compound, case, theory, remark, result
gaseous B(CH2)(CH3)2, -, ωB97X-D3(BJ), -, total dipole moment 0.38 D
gaseous Ga(Me)3, "from the crystal with space group C2/c, 8 formula units per primitive cell", rev-vdW-DF2, -, permanent dipole moment 0.00 D; mean Ga–C bond distance 1.975 Å
isolated neutral Ru–Au atom pair, "positive sign corresponds to δ+ on Au, lowest electronic state obtained", scalar-relativistic r2SCAN, -, dipole moment at R = 1.5 Å 0.17 D; dipole moment at R = 1.6 Å 0.33 D; dipole moment at R = 1.8 Å -1.08 D; dipole moment at R = 2 Å -1.52 D; dipole moment at R = 2.2 Å -1.96 D; dipole moment at R = 2.4 Å -2.42 D
gaseous Pt(CO)3, -, PBE0-D3(BJ), -, permanent dipole moment 0.00 D; HOMO eigenvalue -7.80 eV; calculated ΔE_HOMO-LUMO 4.86 eV; E_ZPVE 61.3 kJ mol⁻¹; standard entropy S° at 298 K 369 J/(mol K); harmonic wavenumber of the strongest infrared band 2130 cm^-1
isolated neutral P–Pb atom pair, "positive sign corresponds to δ+ on Pb, lowest electronic state obtained", scalar-relativistic r2SCAN, -, dipole moment at R = 0.7 Å -1.06 D; dipole moment at R = 0.8 Å 1.31 D; dipole moment at R = 0.9 Å 1.46 D; dipole moment at R = 1 Å 1.14 D; dipole moment at R = 1.1 Å 0.85 D; dipole moment at R = 1.2 Å 0.66 D
gaseous ZrF2(OH)2, -, PBE0-D3(BJ), -, permanent dipole moment 3.35 D; HOMO eigenvalue -9.67 eV; calculated ΔE_HOMO-LUMO 9.04 eV; E_ZPVE 74.4 kJ mol⁻¹; standard entropy S° at 298 K 373 J/(mol K); harmonic wavenumber of the strongest infrared band 4017 cm^-1
gaseous LaEtCl2, name: dichloro(ethyl)lanthanum, ωB97M-V without VV10//ωB97X-D3(BJ), -, permanent dipole moment 4.17 D
an isolated pair of neutral Sc and Sr atoms, "lowest electronic state found, positive if the Sr end is positive", scalar-relativistic r2SCAN, -, dipole moment at R = 0.25 Å 3.07 D; dipole moment at R = 0.3 Å 1.71 D; dipole moment at R = 0.35 Å 2.55 D; dipole moment at R = 0.4 Å 2.00 D; dipole moment at R = 0.45 Å 1.96 D; dipole moment at R = 0.5 Å 2.01 D
isolated neutral Ne–Sc atom pair, "positive sign corresponds to δ+ on Sc, lowest electronic state obtained", scalar-relativistic r2SCAN, -, dipole moment at R = 0.4 Å 1.04 D; dipole moment at R = 0.45 Å 1.70 D; dipole moment at R = 0.5 Å 1.23 D; dipole moment at R = 0.6 Å 0.99 D; dipole moment at R = 0.7 Å 1.06 D; dipole moment at R = 0.8 Å 0.34 D
isolated neutral Hf–Pt atom pair, "positive sign corresponds to δ+ on Pt, lowest electronic state obtained", scalar-relativistic r2SCAN, -, dipole moment at R = 1 Å -4.45 D; dipole moment at R = 1.1 Å -4.45 D; dipole moment at R = 1.2 Å -4.39 D; dipole moment at R = 1.3 Å -1.94 D; dipole moment at R = 1.4 Å -2.09 D; dipole moment at R = 1.5 Å -0.07 D
gaseous C8H18Br4Si2 (SMILES CC(C)(C)[Si](Br)(Br)[Si](Br)(Br)C(C)(C)C), "from the crystal with space group P-1, 1 formula unit per primitive cell", rev-vdW-DF2, -, permanent dipole moment 0.00 D; mean Si–Br bond distance 2.256 Å; mean Si–C bond distance 1.913 Å; mean Si-Si bond length 2.374 Å
gaseous Zr(NEtMe)4, -, PBE0-D3(BJ), -, permanent dipole moment 0.12 D; HOMO eigenvalue -5.66 eV; calculated ΔE_HOMO-LUMO 5.41 eV; E_ZPVE 1151.9 kJ mol⁻¹; standard entropy S° at 298 K 717 J/(mol K); harmonic wavenumber of the strongest infrared band 2959 cm^-1
isolated neutral Zn–Ba atom pair, "positive sign corresponds to δ+ on Ba, lowest electronic state obtained", scalar-relativistic r2SCAN, -, dipole moment at R = 0.7 Å 1.27 D; dipole moment at R = 0.8 Å 2.26 D; dipole moment at R = 0.9 Å 3.07 D; dipole moment at R = 1 Å 4.22 D; dipole moment at R = 1.1 Å 5.20 D; dipole moment at R = 1.2 Å 5.92 D
gaseous AlCl2(NEtMe), -, PBE0-D3(BJ), -, permanent dipole moment 2.38 D; HOMO eigenvalue -6.84 eV; calculated ΔE_HOMO-LUMO 6.00 eV; E_ZPVE 300.5 kJ mol⁻¹; standard entropy S° at 298 K 417 J/(mol K); harmonic wavenumber of the strongest infrared band 610 cm^-1
gaseous SbBr3, from the crystal with space group Pnma, rev-vdW-DF2, "the crystal's bond lengths may be wrong, to judge by measurements", permanent dipole moment 2.16 D; lowest vibrational frequency in the harmonic approximation 70 cm^-1; mean Sb–Br bond distance 2.528 Å
gaseous MoH4, name: molybdenum tetrahydride, ωB97M-V without VV10//ωB97X-D3(BJ), -, permanent dipole moment 0.01 D
gaseous InCl2(NH2), -, PBE0-D3(BJ), -, permanent dipole moment 2.83 D; HOMO eigenvalue -8.13 eV; calculated ΔE_HOMO-LUMO 5.95 eV; E_ZPVE 71.8 kJ mol⁻¹; standard entropy S° at 298 K 354 J/(mol K); harmonic wavenumber of the strongest infrared band 446 cm^-1
gaseous TaCl4(NC4H8), NC4H8: pyrrolidino, PBE0-D3(BJ), -, permanent dipole moment 5.03 D; HOMO eigenvalue -7.79 eV; calculated ΔE_HOMO-LUMO 4.95 eV; E_ZPVE 327.7 kJ mol⁻¹; standard entropy S° at 298 K 487 J/(mol K); harmonic wavenumber of the strongest infrared band 354 cm^-1
isolated neutral S–Pd atom pair, "positive sign corresponds to δ+ on Pd, lowest electronic state obtained", scalar-relativistic r2SCAN, -, dipole moment at R = 0.25 Å -1.46 D; dipole moment at R = 0.3 Å -0.82 D; dipole moment at R = 0.35 Å -1.28 D; dipole moment at R = 0.4 Å -1.17 D; dipole moment at R = 0.45 Å -0.88 D; dipole moment at R = 0.5 Å -0.46 D
gaseous MoCpMe(CO), name: carbonyl(cyclopentadienyl)(methyl)molybdenum, ωB97M-V without VV10//ωB97X-D3(BJ), a ground state's spin is unsure, permanent dipole moment 2.72 D
gaseous Ga(C8H20N3)H2 (C8H20N3 has SMILES CN(C)CC[N-]CCN(C)C), "from the crystal with space group Pbcn, 4 formula units per primitive cell", rev-vdW-DF2, -, permanent dipole moment 0.43 D; mean Ga–N bond distance 2.178 Å
gaseous AsH2(tBu), name: (tert-butyl)arsine, ωB97M-V without VV10//ωB97X-D3(BJ), -, permanent dipole moment 1.03 D
isolated neutral Ar–Fe atom pair, "positive sign corresponds to δ+ on Fe, lowest electronic state obtained", scalar-relativistic r2SCAN, -, dipole moment at R = 1.8 Å -3.49 D; dipole moment at R = 2 Å -3.31 D; dipole moment at R = 2.2 Å -2.97 D; dipole moment at R = 2.4 Å -2.52 D; dipole moment at R = 2.6 Å -2.04 D; dipole moment at R = 2.8 Å -1.59 D
gaseous TiOCl2, name: dichlorooxotitanium, ωB97M-V without VV10//ωB97X-D3(BJ), -, permanent dipole moment 0.58 D
gaseous Hf(OSiH2OSiH2OSiH2(cyclo[CHCHCHCHCH]))(CH3)2Cp, -, ωB97X-D3(BJ), -, total dipole moment 1.69 D
gaseous Zn(nPr), name: propylzinc, ωB97M-V without VV10//ωB97X-D3(BJ), -, permanent dipole moment 0.57 D
isolated neutral Y–Ag atom pair, "positive sign corresponds to δ+ on Ag, lowest electronic state obtained", scalar-relativistic r2SCAN, -, dipole moment at R = 2.2 Å -1.42 D; dipole moment at R = 2.4 Å -1.63 D
gaseous CH3C(CH3)NC(CH3)O, -, PBE0-D3(BJ), -, "total dipole moment 3.74 D; energy of the highest occupied molecular orbital (HOMO) -7.07 eV; calculated E_LUMO − E_HOMO 6.38 eV; zero-point energy, E_ZPE 350.9 kJ mol⁻¹; standard entropy S° at 298 K 384 J/(mol K)"
gaseous SiH2MeCl, name: chloro(methyl)silane, ωB97M-V without VV10//ωB97X-D3(BJ), -, permanent dipole moment 1.84 D
gaseous Ga(OSiMe3)3, -, PBE0-D3(BJ), -, permanent dipole moment 0.02 D; HOMO eigenvalue -7.93 eV; calculated ΔE_HOMO-LUMO 7.05 eV; E_ZPVE 908.6 kJ mol⁻¹; standard entropy S° at 298 K 762 J/(mol K); harmonic wavenumber of the strongest infrared band 950 cm^-1
gaseous Hf(OSi(CH3)(OSiH3)2)Cp2Cl, -, ωB97X-D3(BJ), -, total dipole moment 4.56 D
an isolated pair of neutral Sr and Au atoms, "lowest electronic state found, positive if the Au end is positive", scalar-relativistic r2SCAN, -, dipole moment at R = 0.8 Å -5.33 D; dipole moment at R = 0.9 Å -4.97 D; dipole moment at R = 1 Å -5.19 D; dipole moment at R = 1.1 Å -5.59 D; dipole moment at R = 1.2 Å -6.02 D; dipole moment at R = 1.3 Å -6.40 D